Relaxed structures from a DFT study of these cases:
- interstitial P in Pd (Fm-3m)
- a neutral Pd vacancy in Pd (Fm-3m)
- P trapped at a vacancy in Pd (Fm-3m)
- P migration by the interstitial mechanism in Pd (Fm-3m)

They can include metastable forms, forms that only their symmetry keeps from distorting, and reference structures, such as a clean host or a free molecule. Many lattices were held, and may come from another functional. Learned potentials proposed many of the starting structures, and made any amorphous part.

A supercell (1 P and 108 Pd atoms), relaxed in r2SCAN:
109
Lattice="0 -11.7444 0 -11.7444 0 0 0 0 -11.7444" pbc="T T T"
P -9.785 -9.788 -9.787
Pd -7.615 -9.788 -9.786
Pd -3.914 -9.787 -9.787
Pd -0.211 -9.789 -9.788
Pd -5.828 -7.786 -9.787
Pd -1.999 -7.786 -9.787
Pd -9.787 -7.618 -9.786
Pd -7.785 -5.83 -9.787
Pd -3.914 -5.846 -9.787
Pd -0.043 -5.829 -9.787
Pd -9.786 -3.915 -9.787
Pd -5.845 -3.915 -9.787
Pd -1.984 -3.915 -9.787
Pd -7.785 -2 -9.787
Pd -3.914 -1.985 -9.787
Pd -0.044 -2.001 -9.787
Pd -9.787 -0.214 -9.787
Pd -5.828 -0.045 -9.787
Pd -2 -0.045 -9.787
Pd -5.828 -9.787 -7.785
Pd -1.999 -9.787 -7.786
Pd -7.803 -7.804 -7.803
Pd -3.914 -7.817 -7.817
Pd -0.026 -7.804 -7.803
Pd -5.859 -5.86 -7.816
Pd -1.97 -5.859 -7.815
Pd -9.787 -5.83 -7.785
Pd -7.816 -3.915 -7.817
Pd -3.915 -3.915 -7.81
Pd -0.012 -3.915 -7.816
Pd -9.787 -2 -7.785
Pd -5.859 -1.971 -7.816
Pd -1.97 -1.971 -7.815
Pd -7.803 -0.027 -7.803
Pd -3.914 -0.013 -7.816
Pd -0.026 -0.027 -7.803
Pd -9.787 -9.789 -7.617
Pd -5.859 -7.816 -5.859
Pd -1.97 -7.816 -5.859
Pd -7.815 -5.86 -5.859
Pd -3.914 -5.864 -5.864
Pd -0.013 -5.859 -5.859
Pd -5.864 -3.915 -5.864
Pd -1.965 -3.915 -5.864
Pd -7.815 -1.97 -5.859
Pd -3.915 -1.966 -5.864
Pd -0.013 -1.971 -5.859
Pd -5.859 -0.014 -5.859
Pd -1.97 -0.014 -5.859
Pd -7.785 -9.787 -5.829
Pd -3.914 -9.787 -5.845
Pd -0.043 -9.788 -5.829
Pd -9.787 -7.786 -5.829
Pd -9.786 -3.915 -5.845
Pd -9.787 -0.044 -5.829
Pd -9.787 -9.787 -3.914
Pd -5.845 -9.787 -3.915
Pd -1.984 -9.787 -3.915
Pd -7.816 -7.817 -3.915
Pd -3.915 -7.811 -3.915
Pd -0.012 -7.817 -3.915
Pd -5.864 -5.865 -3.915
Pd -1.965 -5.864 -3.915
Pd -9.786 -5.846 -3.915
Pd -7.81 -3.915 -3.915
Pd -3.915 -3.916 -3.915
Pd -0.018 -3.915 -3.915
Pd -9.786 -1.985 -3.915
Pd -5.864 -1.966 -3.915
Pd -1.965 -1.966 -3.915
Pd -7.816 -0.013 -3.914
Pd -3.915 -0.019 -3.915
Pd -0.013 -0.013 -3.914
Pd -7.785 -9.787 -2
Pd -3.914 -9.787 -1.985
Pd -0.044 -9.787 -2.001
Pd -9.786 -7.786 -2
Pd -5.859 -7.816 -1.97
Pd -1.97 -7.816 -1.97
Pd -7.815 -5.86 -1.97
Pd -3.915 -5.865 -1.965
Pd -0.013 -5.859 -1.97
Pd -9.786 -3.916 -1.984
Pd -5.864 -3.915 -1.965
Pd -1.965 -3.916 -1.965
Pd -7.815 -1.971 -1.97
Pd -3.915 -1.966 -1.965
Pd -0.013 -1.971 -1.971
Pd -9.787 -0.044 -2
Pd -5.859 -0.014 -1.97
Pd -1.97 -0.014 -1.971
Pd -9.788 -9.788 -0.213
Pd -5.828 -9.787 -0.044
Pd -2 -9.787 -0.044
Pd -7.803 -7.804 -0.025
Pd -3.914 -7.817 -0.012
Pd -0.026 -7.803 -0.026
Pd -5.859 -5.86 -0.013
Pd -1.97 -5.859 -0.013
Pd -9.787 -5.83 -0.043
Pd -7.816 -3.915 -0.012
Pd -3.915 -3.916 -0.018
Pd -0.012 -3.915 -0.013
Pd -9.786 -2.001 -0.044
Pd -5.859 -1.971 -0.014
Pd -1.97 -1.971 -0.014
Pd -7.803 -0.026 -0.026
Pd -3.914 -0.013 -0.013
Pd -0.027 -0.028 -0.027

A supercell (1 P and 107 Pd atoms), relaxed in r2SCAN:
108
Lattice="0 -11.7444 0 -11.7444 0 0 0 0 -11.7444" pbc="T T T"
P -0.612 -11.731 -11.728
Pd -11.727 -9.879 -9.879
Pd -11.726 -1.871 -9.872
Pd -7.816 -9.782 -9.782
Pd -3.937 -9.775 -9.775
Pd -9.794 -7.848 -9.798
Pd -5.875 -7.816 -9.775
Pd -1.945 -7.842 -9.795
Pd -11.741 -5.873 -9.794
Pd -7.841 -5.872 -9.775
Pd -3.904 -5.872 -9.783
Pd -9.793 -3.899 -9.797
Pd -5.874 -3.928 -9.775
Pd -1.944 -3.903 -9.795
Pd -7.817 -1.964 -9.782
Pd -3.935 -1.97 -9.776
Pd -9.75 -0.001 -9.809
Pd -5.877 -0.001 -9.768
Pd -1.992 -0.001 -9.789
Pd -11.742 -7.858 -7.857
Pd -11.742 -3.89 -7.855
Pd -9.794 -9.798 -7.847
Pd -5.875 -9.776 -7.815
Pd -1.945 -9.795 -7.841
Pd -7.844 -7.827 -7.826
Pd -3.898 -7.826 -7.826
Pd -9.807 -5.874 -7.838
Pd -5.87 -5.872 -7.821
Pd -1.935 -5.873 -7.834
Pd -7.844 -3.919 -7.826
Pd -3.897 -3.919 -7.826
Pd -5.874 -1.97 -7.816
Pd -1.945 -1.951 -7.84
Pd -9.793 -1.948 -7.846
Pd -11.733 0 -7.832
Pd -7.825 -0.001 -7.818
Pd -3.924 0 -7.815
Pd -11.741 -9.794 -5.872
Pd -7.841 -9.775 -5.872
Pd -3.904 -9.783 -5.871
Pd -9.806 -7.838 -5.873
Pd -5.87 -7.821 -5.872
Pd -1.935 -7.835 -5.873
Pd -11.739 -5.874 -5.874
Pd -7.851 -5.873 -5.873
Pd -3.894 -5.873 -5.873
Pd -9.806 -3.909 -5.873
Pd -5.87 -3.924 -5.872
Pd -1.935 -3.912 -5.873
Pd -11.741 -1.952 -5.872
Pd -7.841 -1.97 -5.872
Pd -3.903 -1.962 -5.871
Pd -9.78 0 -5.872
Pd -5.887 -0.001 -5.871
Pd -1.953 0 -5.872
Pd -9.793 -9.797 -3.899
Pd -5.874 -9.776 -3.928
Pd -1.944 -9.795 -3.902
Pd -11.742 -7.856 -3.89
Pd -7.844 -7.826 -3.919
Pd -3.898 -7.826 -3.919
Pd -9.806 -5.874 -3.909
Pd -5.87 -5.872 -3.924
Pd -1.935 -5.873 -3.912
Pd -11.742 -3.892 -3.892
Pd -7.844 -3.92 -3.92
Pd -3.897 -3.919 -3.919
Pd -5.873 -1.97 -3.928
Pd -1.944 -1.951 -3.904
Pd -9.793 -1.949 -3.901
Pd -11.732 0 -3.912
Pd -7.825 -0.001 -3.926
Pd -3.921 -0.001 -3.926
Pd -7.816 -9.782 -1.964
Pd -3.935 -9.776 -1.97
Pd -5.874 -7.816 -1.969
Pd -1.945 -7.84 -1.95
Pd -11.741 -5.873 -1.952
Pd -7.841 -5.872 -1.97
Pd -3.903 -5.872 -1.962
Pd -5.873 -3.928 -1.97
Pd -1.944 -3.904 -1.95
Pd -7.817 -1.964 -1.964
Pd -3.932 -1.969 -1.969
Pd -5.876 -0.001 -1.978
Pd -11.726 -9.871 -1.871
Pd -9.793 -7.846 -1.948
Pd -9.793 -3.901 -1.949
Pd -11.724 -1.879 -1.88
Pd -9.753 -0.002 -1.937
Pd -1.981 -0.001 -1.949
Pd -9.75 -9.809 -0.001
Pd -5.877 -9.768 -0.001
Pd -1.992 -9.79 -0.001
Pd -11.733 -7.832 0
Pd -7.825 -7.818 0
Pd -3.924 -7.816 0
Pd -9.78 -5.873 0
Pd -5.887 -5.871 0
Pd -1.953 -5.872 0
Pd -11.732 -3.912 0
Pd -7.826 -3.926 0
Pd -3.921 -3.926 0
Pd -5.876 -1.978 -0.001
Pd -9.754 -1.936 -0.002
Pd -1.981 -1.949 0
Pd -7.792 -0.001 -0.001
Pd -3.98 -0.001 -0.001

A supercell (1 P and 107 Pd atoms), relaxed in r2SCAN:
108
Lattice="0 -11.7444 0 -11.7444 0 0 0 0 -11.7444" pbc="T T T"
Pd -7.831 -11.731 -11.742
Pd -3.91 -11.73 -11.742
Pd -5.87 -9.779 -11.739
Pd -3.926 -3.922 -11.743
Pd -5.87 -1.951 -11.739
P -11.743 -0.612 -11.596
Pd -9.91 -11.731 -9.894
Pd -1.831 -11.729 -9.894
Pd -5.87 -11.74 -9.793
Pd -7.854 -9.795 -9.799
Pd -3.888 -9.793 -9.8
Pd -11.743 -9.729 -9.803
Pd -9.78 -7.812 -9.784
Pd -5.871 -7.841 -9.775
Pd -1.96 -7.811 -9.784
Pd -11.742 -5.877 -9.769
Pd -7.814 -5.876 -9.775
Pd -3.928 -5.876 -9.775
Pd -9.768 -3.946 -9.772
Pd -5.871 -3.905 -9.781
Pd -1.972 -3.947 -9.772
Pd -11.743 -2.042 -9.754
Pd -7.845 -1.944 -9.793
Pd -3.895 -1.945 -9.794
Pd -7.863 -11.741 -7.864
Pd -3.877 -11.741 -7.865
Pd -11.742 -11.735 -7.824
Pd -9.799 -9.792 -7.847
Pd -5.87 -9.807 -7.845
Pd -1.941 -9.792 -7.848
Pd -11.742 -7.818 -7.811
Pd -7.826 -7.844 -7.827
Pd -3.915 -7.843 -7.828
Pd -9.774 -5.876 -7.808
Pd -5.87 -5.87 -7.82
Pd -1.967 -5.876 -7.808
Pd -11.742 -3.941 -7.795
Pd -7.824 -3.9 -7.823
Pd -3.916 -3.9 -7.824
Pd -9.791 -1.95 -7.833
Pd -1.949 -1.95 -7.834
Pd -5.87 -1.934 -7.839
Pd -9.791 -11.74 -5.87
Pd -5.869 -11.739 -5.883
Pd -1.95 -11.74 -5.87
Pd -11.743 -9.778 -5.871
Pd -7.834 -9.804 -5.881
Pd -3.906 -9.804 -5.881
Pd -9.773 -7.839 -5.867
Pd -5.87 -7.849 -5.878
Pd -1.968 -7.839 -5.867
Pd -11.743 -5.885 -5.85
Pd -7.819 -5.868 -5.868
Pd -3.922 -5.868 -5.869
Pd -9.781 -3.903 -5.86
Pd -5.87 -3.893 -5.874
Pd -1.959 -3.903 -5.86
Pd -11.743 -1.953 -5.866
Pd -7.831 -1.935 -5.875
Pd -3.909 -1.935 -5.876
Pd -11.743 -11.728 -3.909
Pd -7.84 -11.74 -3.902
Pd -3.899 -11.739 -3.901
Pd -9.79 -9.79 -3.905
Pd -5.87 -9.801 -3.916
Pd -1.951 -9.79 -3.903
Pd -11.743 -7.827 -3.92
Pd -7.821 -7.841 -3.921
Pd -3.92 -7.84 -3.921
Pd -9.773 -5.869 -3.919
Pd -5.87 -5.867 -3.922
Pd -1.968 -5.869 -3.919
Pd -11.743 -3.902 -3.905
Pd -7.823 -3.894 -3.915
Pd -3.917 -3.893 -3.915
Pd -9.793 -1.938 -3.897
Pd -5.87 -1.936 -3.916
Pd -1.948 -1.937 -3.895
Pd -5.87 -11.738 -1.952
Pd -7.834 -9.789 -1.951
Pd -9.778 -7.82 -1.966
Pd -5.871 -7.839 -1.969
Pd -1.962 -7.819 -1.966
Pd -11.742 -5.873 -1.978
Pd -7.815 -5.871 -1.968
Pd -3.927 -5.871 -1.968
Pd -9.777 -3.919 -1.964
Pd -5.871 -3.901 -1.959
Pd -1.963 -3.92 -1.964
Pd -9.827 -11.716 -1.904
Pd -1.91 -11.717 -1.898
Pd -11.742 -9.768 -1.939
Pd -3.906 -9.788 -1.95
Pd -11.743 -1.925 -1.912
Pd -7.831 -1.942 -1.95
Pd -3.909 -1.942 -1.949
Pd -9.812 -9.757 -0.011
Pd -1.931 -9.752 -0.01
Pd -11.742 -7.792 -0.009
Pd -7.819 -7.826 -0.001
Pd -3.924 -7.824 0
Pd -9.765 -5.875 -0.006
Pd -5.872 -5.886 0
Pd -1.975 -5.875 -0.005
Pd -11.741 -3.977 -0.004
Pd -7.816 -3.921 0.001
Pd -9.79 -1.982 0
Pd -1.951 -1.984 0.001
